Calculated properties

ZrAg₃KSeS₃ (R3m) by LAK (remark: doubtful: the cell and its end members may not have kept one structure) → mixing energy relative to KAg₃ZrSe₄ and KAg₃ZrS₄ in the P-43m structure -2.465 meV/atom